According to vdW-DF-C09, a neutral vacant La site (site 1 of 7) in La13Zn2 (P-1) (30-atom simulation cell, La-rich chemical potentials) (remark: doubtful: it includes the strain energy of another functional's geometry) has an E_form of 1.94 eV.
At the DFT-PBEsol level, a neutral vacant N site in CrNiN2 (I-42d) (pure-element reservoirs, 32-atom supercell) (remark: doubtful) shows an E_form of 1.85 eV.
According to DFT (LDA), neutral Si on the Sn site (site 2 of 3) in ordered Sn0.375Ge0.25Si0.375 (P3m1) (pure-element reservoirs, 32-atom supercell) (remark: doubtful: it includes the strain energy of another functional's geometry) has an E_form of 0.01 eV.
At the DFT-HSE06 level, a neutral Sb vacancy (4-fold site) in Sr2MgPd4Sb3 (P-4m2) (30-atom cell, from the pure elements) (remark: doubtful: it includes the strain energy of another functional's geometry) shows an E_form of 3.88 eV.
According to PET-OMat-S (machine-learned potential), a neutral interstitial Li atom in Sr2IrPdO6 (P-1) (pure-element reservoirs, 30-atom supercell) has an E_form of -2.64 eV.
At the DFT-r2SCAN level, a neutral vacant Zr site (site 2 of 2) in YHf2Zr3N6 (P-1) (pure-element reservoirs, 36-atom supercell) shows an E_form of 2.31 eV.
At the DFT-PBEsol level, a neutral vacant Hf site (site 2 of 2) in ordered Hf0.6Zr0.4C (I4/mmm) (pure-element reservoirs, 50-atom supercell) shows an E_form of 9.61 eV.
At the DFT-PBEsol level, neutral Co on the Sc site in ScCo2NiC (P4/mmm) (pure-element reservoirs, 30-atom supercell) shows an E_form of 3.00 eV.
At the TM level, a neutral Cr vacancy (site 1 of 3) in V4Cr3Ga (P4/mmm) (32-atom cell, from the pure elements) (remark: doubtful: it includes the strain energy of another functional's geometry) shows an E_form of 3.00 eV.
At the PET-OMat-S (machine-learned potential) level, a neutral vacant Cs site in CsHg2InTe4 (I222) (pure-element reservoirs, 32-atom supercell) shows an E_form of 3.10 eV.
At the DFT-HSE06 level, a neutral Hf vacancy in Hf2Pt9Ga (P4/mmm) (24-atom cell, from the pure elements) (remark: doubtful: it includes the strain energy of another functional's geometry) shows an E_form of 6.35 eV.
According to DFT-HSE06, neutral Zn on the Ag site in MgAgZn2 (I-4m2) (pure-element reservoirs, 32-atom supercell) (remark: doubtful: it includes the strain energy of another functional's geometry) has an E_form of 0.34 eV.
At the r2SCAN+rVV10 level, a neutral vacant Se site (site 1 of 5) in NbW3S3Se5 (Pm) (pure-element reservoirs, 24-atom supercell) shows an E_form of 2.53 eV.
At the vdW-DF3-opt1 level, neutral Na on the Ag site in Na4Ag2PSb (Amm2) (pure-element reservoirs, 32-atom supercell) (remark: doubtful: it includes the strain energy of another functional's geometry) shows an E_form of 0.22 eV.
According to SCAN, neutral Sn on the Ge site (next to 1 Si and 3 Sn) in SnSi2Ge3 (P21) (pure-element reservoirs, 24-atom supercell) (remark: doubtful: it includes the strain energy of another functional's geometry) has an E_form of 0.57 eV.
At the PET-MAD-S 1.6 (machine-learned potential) level, neutral Au on the vanadium site (site 2 of 3) in V5Au (Cmmm) (24-atom simulation cell, Au-rich chemical potentials) shows an E_form of -0.06 eV.
At the DFT (LDA) level, a neutral vacant Te site (site 3 of 7) in Cd6HgTe7 (R3m) (pure-element reservoirs, 42-atom supercell) (remark: doubtful: it includes the strain energy of another functional's geometry) shows an E_form of 3.22 eV.
At the DFT-PBEsol level, a neutral As vacancy in Cs2AgAs (Cmcm) (32-atom cell, from the pure elements) (remark: doubtful) shows an E_form of 2.71 eV.
According to optB88-vdW, a neutral vacant Sn site (6-fold site) in Ru3Sn2S2 (R-3m) (pure-element reservoirs, 28-atom supercell) (remark: doubtful: it includes the strain energy of another functional's geometry) has an E_form of 2.81 eV.
According to DFT-HSE06, neutral Ge on the Sn site in SnSi5C4Ge2 (Pmm2) (pure-element reservoirs, 48-atom supercell) (remark: doubtful: it includes the strain energy of another functional's geometry) has an E_form of -0.70 eV.
According to optPBE-vdW, a neutral vacant Ti site (site 2 of 2) in Ti4C2AsP (P-6m2) (pure-element reservoirs, 32-atom supercell) (remark: doubtful: it includes the strain energy of another functional's geometry) has an E_form of 4.42 eV.
At the DFT-PBEsol level, a neutral vacant Cs site in Cs2ScCoBr6 (P-3m1) (pure-element reservoirs, 30-atom supercell) shows an E_form of 2.68 eV.
At the DFT-PBEsol level, a neutral vacant Sn site in SnSi6 (C2/m) (42-atom simulation cell, Sn-rich chemical potentials) (remark: doubtful) shows an E_form of 1.72 eV.
According to optPBE-vdW, a neutral Hf-on-Ga antisite in Hf2WGa2 (P4/mbm) (30-atom cell, from the pure elements) (remark: doubtful: it includes the strain energy of another functional's geometry) has an E_form of 3.40 eV.
At the DFT-PBEsol level, a neutral interstitial C atom in Ca2AgGa5 (P21/m) (pure-element reservoirs, 32-atom supercell) shows an E_form of 2.69 eV.
At the r2SCAN+rVV10 level, neutral Cr on the Mo site in MoCrC (P3m1) (pure-element reservoirs, 27-atom supercell) (remark: doubtful: it includes the strain energy of another functional's geometry) shows an E_form of 0.45 eV.
At the SevenNet-l3i5 (machine-learned potential) level, neutral Bi on the Te site (3-fold site) in a sheet of Bi2Sb2Se3Te3 (pure-element reservoirs, 20-atom supercell) shows an E_form of 0.78 eV.
According to DFT-PBEsol, neutral Al on the Ga site (site 3 of 4) in Ga2AlN3 (Pm) (pure-element reservoirs, 24-atom supercell) has an E_form of -1.74 eV.
At the LAK level, a neutral vacant Si site in D03 Mn3Si (32-atom simulation cell, Mn-rich chemical potentials) (remark: doubtful: it includes the strain energy of another functional's geometry) shows an E_form of 2.69 eV.
At the MACE-MPA-0 (machine-learned potential) level, a neutral Pt-on-Ni antisite (next to 1 Ge and 5 Si) in PtNi5GeSi5 (Pm) (24-atom cell, from the pure elements) shows an E_form of -0.12 eV.
At the DFT-PBEsol level, a neutral vacant N site (next to 1 Hf and 5 Zr) in HfZr4MoN6 (Pm) (pure-element reservoirs, 24-atom supercell) shows an E_form of 3.48 eV.
At the DFT-r2SCAN level, neutral As on the In site in ordered In0.25Ga0.75As (Pmm2) (pure-element reservoirs, 32-atom supercell) shows an E_form of 2.09 eV.